crystal; space group; system; theory; remark; result; measured
GeSc2Te4; -; sheet, -2.4% biaxial strain in its plane; rev-vdW-DF2; -; "strain-induced change in total energy 10.08 meV per atom; avg. in-plane σ2D (tension > 0) -3.102 N/m"; -
β-WB; -; -; r²SCAN; -; "density of states within about 0.2 eV of the Fermi energy 0.371 states/eV per atom; average Fermi velocity 7.021 10⁵ m/s; Tm 2741 K"; melting point = 2800 °C (β)
LaRu4P12; Im-3, No. 204; -1% [001] uniaxial strain; r²SCAN; -; "density 5.779 g/cc; mean nearest-neighbor separation 2.349 Å; shortest center-to-vertex distance in the Ru coordination polyhedron 2.352 Å; largest Ru–ligand distance in the first coordination shell 2.365 Å; average transverse strain 0.254 %"; -
HfTi3O8; C222; +1.5% uniaxial strain along [100]; SCAN; doubtful; orientationally averaged effective hole mass (harmonic average) 2.307 mₑ; -
Hg2PbSnS4; Cmmm, No. 65; -; PBEsol; -; calculated bandgap 0.00 eV; -
AlB2N3; Cmcm, No. 63; -; HSE06@PBE; -; calculated bandgap 4.11 eV; -
spinel CdAl2O4; Fd-3m; -0.8% uniaxial strain along [001]; PBEsol; -; mean atomic volume 10.5 A^3/atom; -
W2Mo2S5Se3; Cm, No. 8; -; LDA; doubtful; electron effective mass m* 0.54 mₑ; -
Sr2MnIn2O6; I4/mmm, No. 139; -; PBE+U; -; "unit cell dimension a 3.819 Å; c 22.19 Å"; -
LiF; Fm-3m, No. 225; (001) plane strained biaxially by +1%, remaining dimensions unchanged; RPBE+D3; -; "lowest ω_opt(Γ) (< 0 if imaginary) 220.3 cm-1; average high-frequency dielectric constant 1.988; isotropically averaged refractive index n(λ → ∞) 1.410; refractive index difference ne − no 0.000"; "unstrained LiF (Fm-3m): refractive index = 1.392 (single crystal, visible); unstrained LiF (rock salt, Fm-3m): electronic permittivity = 1.92"
CdAl2S4; Fd-3m, No. 227; lattice parameters set to ZnAl2S4 values; SevenNet-0 (machine-learned potential); -; "Hill shear modulus 20.13 GPa; Young's modulus (Voigt–Reuss–Hill average) 56.89 GPa; elastic tensor component C11 117.7 GPa; elastic tensor component C12 104.2 GPa; elastic tensor component C44 40.22 GPa"; -
Hf3Si3N8; C2, No. 5; -; HSE06@PBE; -; calculated bandgap 3.06 eV; -
V2N; I41/amd, No. 141; -; SevenNet-l3i5 (machine-learned potential); -; "Hill shear modulus 105.1 GPa; Young's modulus (Voigt–Reuss–Hill average) 278.8 GPa; elastic tensor component C11 541.9 GPa; elastic tensor component C12 189.9 GPa; elastic tensor component C13 187.2 GPa; elastic tensor component C33 301.6 GPa"; -
CuPS2; Pnma, No. 62; -; PBE+D3(BJ); doubtful: the gap is so narrow that the bands may be inverted; orientationally averaged effective hole mass (harmonic average) 0.985 mₑ; -
KBiSn2O6; P4/mmm, No. 123; -; PBEsol; -; mean atomic volume 13.3 A^3/atom; -
GaAlPBi; Pmm2, No. 25; -; PBE; -; heat of formation -0.13 eV/atom; -
CdZnHg2Te4; P-42m, No. 111; +3% [001] uniaxial strain; PBEsol; -; average transverse strain -1.208 %; -
BiSbS3; -; freestanding sheet; HSE06@PBE; -; calculated bandgap 1.19 eV; -
NbW2Ta; P2/m; -; MS2; -; "density of states within about 0.2 eV of the Fermi energy 0.713 states/eV per atom; average Fermi velocity 5.632 10⁵ m/s"; -
Hf4ZrO10; C2/m, No. 12; -; PBEsol; -; "shortest center-to-vertex distance in the Hf coordination polyhedron 2.163 Å; largest Hf–ligand distance in the first coordination shell 2.181 Å"; -
GeSnS2Se2; -; sheet; PBE; -; heat of formation -0.21 eV/atom; -
AgCu2Sb; P3m1, No. 156; +0.75% [11-20] uniaxial strain; PBE; -; mean atomic volume 17.7 A^3/atom; -
Si3C; P-4m2, No. 115; under biaxial strain of +3.6% in the (001) plane; Tersoff (force field); -; mean atomic volume 14.9 A^3/atom; -
SnSiO4; P63mc, No. 186; -; r²SCAN+rVV10; doubtful; orientationally averaged effective hole mass (harmonic average) 2.819 mₑ; -